PBEsol gives the Sc adatom on Al-terminated L12 Al3Sc(210) (ideal cut, lowest-energy termination) (remark: not checked against measurements; uses lower magnetic states in which it wasn't relaxed; this ideal face wouldn't be stable in equilibrium) an effective formation energy at 300 °C relative to the stoichiometric bulk crystal of 0.01 eV. rev-vdW-DF2 gives c-CCH(O)CHCH$_2$CHCH/Ir(211) (remark: this method missed its lab check) an E$_{form}$ (ref. H$_2$O(g), CH$_4$(g), H$_2$(g)) of 5.31 eV. transition-state theory on HSE06-D3(BJ)//r²SCAN+rVV10 predicts that the reaction SiH4(g) → SiH3* + H* (dissociative adsorption) at the two atoms of one dimer (bare Ge and bare Ge) on clean Si(001)-2×1, with its top layer of Ge (2.36 nm² cell) (remark: r2SCAN+rVV10 missed its lab check on barriers) has a log10[k(800 °C)/s⁻¹], starting from the adsorbed state of 9.2 and a log10[k(1000 °C)/s⁻¹], starting from the adsorbed state of 9.6. RPBE//r²SCAN+rVV10 predicts that the reaction TiCl4 → TiCl3* + Cl* on Ru (0001), bare (1.01 nm² cell) (remark: not checked against measurements; other bonds change too) has a final-state energy with products adsorbed, relative to reactants at infinite separation of -1.07 eV.